Simulation summary

MoOCl3 adsorbed on Mo(110) precovered with 14.3 Zn per nm², 1.12 nm² cell by rev-vdW-DF2 → Bader charge on the adsorbate (net) -0.87 e, work-function difference between the surface with and without the adsorbate 0.50 eV, wavenumber of the stiffest harmonic adsorbate mode 986 cm-1
CH3CHOH adsorbed on Ru(0001) with a precoverage of 2.9 PF3 nm⁻², surface cell area 1.02 nm² by rev-vdW-DF2 → Bader charge on the adsorbate (net) -0.16 e, work-function difference between the surface with and without the adsorbate -0.47 eV, wavenumber of the stiffest harmonic adsorbate mode 3527 cm-1
Ir(EtCp)(CO)2 adsorbed on Ir(111) precovered with 5.6 CO per nm², surface cell area 1.61 nm² by rev-vdW-DF2 → Bader charge on the adsorbate (net) 0.10 e, work-function difference between the surface with and without the adsorbate -0.83 eV, wavenumber of the stiffest harmonic adsorbate mode 3171 cm-1
CO-precovered (3.0 nm⁻²), Si-terminated Mo3Si(110) with adsorbed SiH3SiH2, surface cell area 1.35 nm² by rev-vdW-DF2 (remark: an adsorbate has partly split) → Bader charge on the adsorbate (net) -0.37 e, work-function difference between the surface with and without the adsorbate -0.21 eV, wavenumber of the stiffest harmonic adsorbate mode 2144 cm-1